Calculated properties

| Compound | Symmetry | Case | lab value | Functional | Remark | Result |
|---|---|---|---|---|---|---|
| ordered NaBr0.75Cl0.25 | Pm-3m | - | - | GGA-PBEsol | - | Voigt–Reuss–Hill shear modulus 12.90 GPa; E_Hill 32.54 GPa; highest zone-center phonon frequency of the computed cell 160.8 cm-1; excess enthalpy over a mechanical mixture of Fm-3m NaBr and Fm-3m NaCl 8.379 meV atom⁻¹; ν (Hill average) 0.262; isotropic aggregate VP 3.616 km/s |
| LiBGeO4 (100) | I-4 | 6.8 Å thick film | - | HSE06@PBE | - | electron affinity χ 3.41 eV |
| aluminum nitride (AlN) | F-43m | (110) surface, 15.5 Å thick film | - | GGA-PBEsol | - | specific surface energy 2.42 J/m2 |
| HfPN3 | Amm2 | silicon atom occupying a phosphorus lattice site (Si_P), site fraction 1/6 | - | r²SCAN | - | energy of substitution -0.25 eV |
| Ga2AlSbAs2 | Imm2 | (010) surface, 8.3 Å film | - | PBE+D3(BJ) | - | ionization potential 4.76 eV |
| ordered Hf0.5Zr0.5Se2 | C2/m | sheet, 2-layer-thick film | - | PBE0@PBE | doubtful: the step to a band edge, which was taken from another method's bands, may not hold here | theoretical bandgap energy 1.73 eV |
| orthorhombic CsPbBr3 (010) | Pnma | 9.1 Å thick film | - | HSE | - | electron affinity χ 2.44 eV |
| CuAl2-type Ta2Ni (101) | - | 9.6 Å thick film | - | MACE-MPA-0 (machine-learned potential) | - | specific surface energy 2.48 J/m2 |
| AgCuSn | I4/mmm | (001) surface, 18.9 Å film | - | GGA-PBEsol | - | vacuum work function 4.48 eV |
| platinum telluride (PtTe) | - | (10-10) film, slab thickness of about 7 Å | - | GGA-PBE | doubtful | D(E) averaged from about 0.2 eV below to about 0.2 eV above EF 0.501 states/eV per atom |
| C49 ZrSi2 (001) | - | 5.5 Å thick film | ZrSi2 (Cmcm): work function = 3.95 eV | GGA-PBE | - | vacuum work function 4.02 eV |
| niobium rhenium silicide (NbReSi) | P-62m | (10-10) surface, 5.9 Å thick film | - | GGA-PBE | - | vacuum work function 4.45 eV |
| HfZrTiGeO8 | I-4 | - | - | GGA-PBE | - | harmonic mean of the directional hole effective masses 2.087 m_0 |
| Nb2SeS3Br4 | Cm | sheet, 3-layer-thick film | - | r2SCAN+D3(BJ) | - | electron affinity χ 4.24 eV |
| ε-Ag3Sn (100) | - | 4.9 Å thick film | - | PET-OMat-S (machine-learned potential) | - | specific surface energy 0.54 J/m2 |
| scheelite-type SrWO4 | - | nitrogen atom occupying an oxygen lattice site (N_O), site fraction 1/16 | - | GGA-PBE | - | total spin moment per cell 1 Bohr magnetons; maximum spin magnetic moment on a single atom 0.502 Bohr magnetons |